- reaction CCHCH(O)CHCC* + O* → CCHCH(O)CCC* + OH* on the Ru(10-11) surface: RPBE//rev-vdW-DF2 (remark: the barrier may be too low, as DFT didn't follow the whole path) Ea relative to separately adsorbed reactants 1.81 eV
- reaction C₂H₄* + O* → CH₂CH* + OH* on the Mo(110) surface: RPBE//rev-vdW-DF2 Ea relative to separately adsorbed reactants 1.49 eV
- reaction Cu(acac)* + O* → Cu(CH3C(O)CHC(CH2)O)* + OH* on Cu(111), acac: acetylacetonate: RPBE//rev-vdW-DF2 Ea relative to separately adsorbed reactants 1.28 eV
- the reaction (Cp)* + O* → cyclo[CCHCHCHCH]* + OH* on Rh(111): r2SCAN+rVV10//rev-vdW-DF2 (remark: the same calculation in rev-vdW-DF2 missed its lab check; the slab's lower magnetic state isn't used) Ea relative to separately adsorbed reactants 1.82 eV